Simulation summary

Within PET-OMAD-S (machine-learned potential), monoclinic Al2YSc3N6 in Cm is found to have a frequency of the lowest Γ-point optical mode (negative values denote imaginary frequencies) of 122.7 cm⁻¹.
Within MACE-MPA-0 (machine-learned potential), tetragonal SnBaO2Cl2 in P4mm is found to have a frequency of the lowest Γ-point optical mode (negative values denote imaginary frequencies) of -98.94 cm⁻¹.
Within PBEsol, tetragonal BaZrO3 (BZO) in I4/mcm ([001] axis strained uniaxially by -1.5%) is found to have a frequency of the lowest Γ-point optical mode (negative values denote imaginary frequencies) of -65.41 cm⁻¹.
trigonal Ca2PCl in P3m1 was studied in LDA, where its frequency of the lowest Γ-point optical mode (negative values denote imaginary frequencies) equals 106.5 cm⁻¹.
cubic ordered AcZn0.5Hg0.5 in Fm-3m was studied in LDA, where its frequency of the lowest Γ-point optical mode (negative values denote imaginary frequencies) equals 67.36 cm⁻¹.
GaN (gallium(III) nitride) (+1% (0001) biaxial strain) was studied in PBEsol, where its frequency of the lowest Γ-point optical mode (negative values denote imaginary frequencies) equals 139.6 cm⁻¹, its orientationally averaged electronic relative permittivity ε_r,∞ equals 5.923 and its n_∞ (orientational average) equals 2.434. Measurements on unstrained GaN (P63mc) find an electronic permittivity of 5.5. Measurements on unstrained GaN (wurtzite, P63mc) find a refractive index of 2.6 (at 360 nm, near band-gap wavelength).
Within MACE-MPA-0+D3(BJ) (machine-learned potential), CdHgS2 in P3m1 is found to have a frequency of the lowest Γ-point optical mode (negative values denote imaginary frequencies) of 26.97 cm⁻¹.
A two-dimensional (2D) nanosheet of C (carbon) (in-plane strain: +0.8%, biaxial) was studied in PET-OMat-S (machine-learned potential), where its frequency of the lowest Γ-point optical mode (negative values denote imaginary frequencies) equals 868.8 cm⁻¹.